When KLaV2O6 (P4/mmm) is calculated with DFT-PBE, the ΔEf is -2.6 eV per atom.
We ran BLYP on MnFePtNi5 (P4/mmm) (remark: doubtful: it includes the strain energy of another functional's geometry) and found that its ΔEf is -0.1 eV per atom.
When SmNi9In2 (P4/mbm, #127) is calculated with DFT-PBE, the ΔEf is -0.2 eV per atom.
We ran DFT-PBEsol on Li2Co3TaO8 (R-3m, #166) and found that its ΔEf is -1.8 eV per atom.
When Mg2LaTaO6 (P4/mmm, #123) is calculated with DFT-r2SCAN, the ΔEf is -2.1 eV per atom.
When TiVMnCo (P4mm) is calculated with DFT-PBEsol, the ΔEf is -0.3 eV per atom.
When Sc2TaNbO8 (P2, #3) is calculated with TPSS (remark: doubtful: it includes the strain energy of another functional's geometry), the ΔEf is -3.1 eV per atom.
When RuCo2Si6 (Immm) is calculated with DFT-PBE (remark: doubtful: it includes the strain energy of another functional's geometry), the ΔEf is -0.4 eV per atom.